{"compound": "Y2MgGa2", "space_group": "P4/mbm", "system": "(310) face", "method": "r2SCAN", "workfunction [eV]": 3.67}
{"compound": "SbO(AsO4)", "space_group": "P212121", "method": "r2SCAN", "net magnetization [μB/atom]": 0.00}
{"compound": "Ag2GaBSe4", "space_group": "I-4", "system": "(101) face", "method": "r2SCAN", "E_surf [J/m²]": 0.29}
{"compound": "SbSiTe3", "space_group": "R-3", "system": "gap: HSE06, wavelength: 365, pitch: 164, height: 292", "method": "an index that was given by hand", "remark": "with an index that was given by hand", "metalens zone efficiency at 365 nm [%]": 6.4, "refractive index n of the film at 365 nm": 1.00, "film k at 365 nm": 0.60}
{"compound": "CaOs2Al10", "space_group": "Cmcm", "method": "r2SCAN", "crystallographic density Dx [g/cc]": 5.41, "signed distance to the hull of all other phases (positive above) [meV atom⁻¹]": -29, "energy of cohesion [eV per atom]": 4.61, "N(EF) [per eV per atom]": 0.31}
{"compound": "KNi2In9", "space_group": "P6/mmm", "method": "r2SCAN, for the best-conducting or the mean polarisation", "remark": "above a zero of ε1 at 1.14 eV that is too damped to count", "lowest plasmon energy (best-conducting or mean polarization) [eV]": 11.56}
{"compound": "Cs3HgI5", "space_group": "Pbca", "method": "r2SCAN+rVV10", "net magnetization [μB/atom]": 0.00}
{"compound": "Zr3Cu2Zn", "space_group": "Fd-3m", "method": "r2SCAN", "volume [Å^3/atom]": 17.4}
{"compound": "SrPd5", "space_group": "P6/mmm", "method": "r2SCAN", "net magnetization [μB/atom]": 0.00}
{"compound": "BaP2", "space_group": "P21/c", "method": "r2SCAN+rVV10", "enthalpy of formation [eV per atom]": -1.01}
{"compound": "t-HfO2", "method": "a fit to the RPA's screening (on r2SCAN's bands)", "inverse screening length μ [Å⁻¹]": 1.52}
{"compound": "Ni3RuSi4", "space_group": "Pm", "method": "r2SCAN", "net magnetization [μB/atom]": 0.00}
{"compound": "Sn3GeTe4", "space_group": "R3m", "system": "(11-20) face", "method": "r2SCAN+rVV10", "E_surf [J/m²]": 0.40}
{"compound": "CaNi2Si", "space_group": "P63/mmc", "system": "(0001) surface, no spin", "method": "r2SCAN", "E_surf [J/m²]": 1.20}
{"compound": "CaCu4P2", "space_group": "P42/mnm", "method": "PBEsol", "resistivity ρ at 300 K [uOhm cm]": 17.2}
{"compound": "Cu6ZnFe2Ge3S12", "space_group": "I-4", "method": "Boltzmann equation in r2SCAN", "remark": "without scattering by spins", "κL,max/κL,min at room temperature (r2SCAN, BTE)": 1.05, "lowest directional κL at room temperature (r2SCAN, phonon BTE) [W/m·K]": 6.90, "average κL (r2SCAN, 300 K) [W/m·K]": 7.13}